* CdHgS2 (Cm): PBEsol ρ 6.228 g/cm³, mean nearest-neighbour distance 2.530 Å, a 7.178 Å, b 12.44 Å, cell parameter along the c axis 6.759 Å, interaxial angle β in the conventional cell 90.00 °
* MgO (F-43m): PBE ρ 2.737 g/cm³, mean nearest-neighbour distance 1.995 Å, mean bond length at the Mg site for 4-fold coordination 1.995 Å [experiment: MgO (periclase, Fm-3m): density = 3583 kg/m³]
* YSiGeTaO8 (I-4m2): PBE ρ 5.861 g/cm³, mean nearest-neighbour distance 1.787 Å, a 6.788 Å, cell parameter along the c axis 6.130 Å, mean bond length at the Si site for 4-fold coordination 1.660 Å, mean bond length at the Ge site for 4-fold coordination 1.757 Å
* SiSe2 (I-42d): PBE ρ 3.752 g/cm³, mean nearest-neighbour distance 2.312 Å, a 5.979 Å, cell parameter along the c axis 9.211 Å, mean bond length at the Se site for 2-fold coordination 2.312 Å [experiment: SiSe2 (phase not stated): density = 3.665 g/cm³]
* RbNaLi2O2 (Pmn2_1): PBEsol ρ 2.720 g/cm³, mean nearest-neighbour distance 2.102 Å, a 3.439 Å, b 6.106 Å, cell parameter along the c axis 8.975 Å, mean bond length at the Rb site for 18-fold coordination 3.213 Å
* MgZnSnSiO6 (R3): PBE ρ 5.213 g/cm³, mean nearest-neighbour distance 1.894 Å, a 5.125 Å, cell parameter along the c axis 13.97 Å, mean bond length at the Sn site for 6-fold coordination 2.083 Å, mean bond length at the Si site for 6-fold coordination 1.840 Å
* Hg4ZnCdTe6 (C2): PBE ρ 7.441 g/cm³, mean nearest-neighbour distance 2.726 Å, a 21.68 Å, cell parameter along the c axis 7.721 Å, interaxial angle β in the conventional cell 106.9 °, mean bond length at the Zn site for 4-fold coordination 2.714 Å
* In4B2As3P3 (P1): PBEsol ρ 5.222 g/cm³, mean nearest-neighbour distance 2.196 Å, a 6.737 Å, b 6.753 Å, cell parameter along the c axis 6.859 Å, average distance between each As atom and its closest neighbour 2.166 Å
* Ta2NbN3 (R32): PBE ρ 12.58 g/cm³, mean nearest-neighbour distance 2.230 Å, a 5.116 Å, cell parameter along the c axis 8.679 Å, mean bond length at the Ta site for 6-fold coordination 2.233 Å, mean bond length at the Nb site for 6-fold coordination 2.242 Å
* Y2GeSiO7 (Cm): PBEsol ρ 4.376 g/cm³, mean nearest-neighbour distance 1.783 Å, b 9.043 Å, cell parameter along the c axis 4.846 Å, interaxial angle β in the conventional cell 102.0 °, mean bond length at the Y site for 6-fold coordination 2.260 Å
* LiBiO3 (R-3): PBE ρ 6.716 g/cm³, mean nearest-neighbour distance 2.116 Å, a 5.534 Å, cell parameter along the c axis 14.76 Å, mean bond length at the Bi site for 6-fold coordination 2.151 Å
* Mg2ZnCd3O6 (Cm): PBEsol ρ 5.444 g/cm³, mean nearest-neighbour distance 2.026 Å, a 12.62 Å, b 3.400 Å, cell parameter along the c axis 8.025 Å, interaxial angle β in the conventional cell 104.2 °